crystal & method & lg(k_fwd/s⁻¹) at 200 °C & lg(k_fwd/s⁻¹) at 300 °C & lg(k_fwd/s⁻¹) at 400 °C & 300 °C reverse rate constant per site at unit coverages, log10(k/s⁻¹) \\
\hline
IrF₄(a) → IrF₃(a) + F(a) on the Ir(100) facet & harmonic transition-state theory on RPBE//rev-vdW-DF2 & 11.3 & 11.7 & 11.9 & 3.9 \\